First-principles data

RuIr₂Si₂ in P3̄m1, No. 164; MACE-MPA-0 (machine-learned potential); volume: 14.4 Å³ per atom